Q: What does DFT-HSE06 give for a rhodium-for-germanium substitution in Cr3Si-type V₃Ge (1 out of 8)?
A: The substitution energy E_sub is 0.13 eV.

Q: What does DFT-PBEsol give for an iron-for-zinc substitution (site 1 of 2) in Cd₂Zn₃Se₅ (Cm) (1 out of 9)?
A: The theoretical gap between the highest occupied and lowest unoccupied levels is 0.000 eV.

Task: estimate the DFT-r2SCAN result for neutral aluminum on the ruthenium site in LaRuPd₂Al₄ (R3̄m) (32 atoms per supercell, pure elements as reference).
Answer: E_f 1.87 eV

Task: estimate the DFT-HSE06 result for RbSrSb (P4/nmm).
Answer: elastic stiffness constant C33 27.02 GPa, elastic stiffness constant C44 4.15 GPa, ν_H 0.306, longitudinal acoustic velocity (polycrystalline average) 2.699 km/s, aggregate shear-wave velocity V_S 1.426 km/s and Θ_D (elastic) 132.3 K

Q: What does GAM give for a (101̄0)-oriented surface of RhCu₅ (R32) (7.6 Å slab) (remark: doubtful: it includes the strain energy of another functional's geometry)?
A: The surface energy σ is 1.64 J m-2.

Q: What does WC give for B2 ScPd?
A: The DOS near E_F (about ±0.4 eV) is 0.719 states/eV per atom.

Task: estimate the DFT (LDA) result for Li₂HCl (R3̄m).
Answer: theoretical E_g (direct) 3.782 eV

Task: estimate the DFT-r2SCAN result for neutral antimony on the indium site (site 3 of 5) in In₅GaP₄Sb₂ (P3m1) (36-atom simulation cell).
Answer: theoretical gap between the highest occupied and lowest unoccupied levels 0.000 eV

Task: estimate the r²SCAN+rVV10 result for a (001)-oriented surface of HfFeGe (I4/mmm) (19.7 Å slab).
Answer: DOS near E_F (about ±0.2 eV) 0.554 states/eV per atom, spin polarization around the Fermi energy -23.43 % and largest local magnetic moment (spin contribution) 2.729 μB

Q: What does TM give for the (101) surface of RhPt2 (I41/amd) (7.6 Å film)?
A: The workfunction is 5.40 eV.

Q: What does DFT-HSE06 give for BaMg₂AuSi (I4mm)?
A: The theoretical E_g is 0.00 eV.

Q: What does BLYP+D3 give for the neutral aluminum vacancy (next to 4 P) in Al₅NP₄ (I4̄) (30 atoms per supercell, pure elements as reference) (remark: doubtful: it includes the strain energy of another functional's geometry)?
A: The E_f is 4.87 eV.